| compound | case | functional | result |
|---|---|---|---|
| gaseous Ni(CO)2(PH3)⁻ | doublet, anion of: dicarbonyl(phosphine)nickel | ωB97X-D3(BJ) | center-to-ligand Ni-C separation 1.758 Å; Ni-P internuclear distance 2.116 Å; C–Ni–C angle 130 deg; smallest angle between Ni–C and Ni–P bonds at the same Ni atom 114 deg; maximum C–Ni–P valence angle 116 deg |
| gaseous Ni(CO)2(SMe2) | name: dicarbonyl(dimethyl sulfide)nickel | ωB97X-D3(BJ) | center-to-ligand Ni-C separation 1.779 Å; Ni-S internuclear distance 2.193 Å; C–Ni–C angle 122 deg; θ(C–Ni–S) 119 deg |
| the gas-phase protolysis NiCp2 + HCl → NiCpCl + CpH | - | ωB97X-D3(BJ) | d(Ni-C) for the reacting bond of reactant 1 2.19 Å; BO_Mayer(Ni–C) of the reacting bond in reactant 1 1.87; Hirshfeld charge of Ni in the first reactant 0.23 e; d(H–Cl) of the reacting bond in the second reactant 1.28 Å; Mayer bond order in reactant 2 of the H–Cl bond involved in the reaction 0.99 |
| gaseous Ni(CO)3(OH2) | - | PBE0-D3(BJ) | r(Ni-C) between the central atom and the ligand 1.780 Å; r(Ni-O) between the central atom and the ligand 2.260 Å; IAO net atomic charge on the central nickel atom 0.59 e; Q_Bader of the central Ni 0.51 e |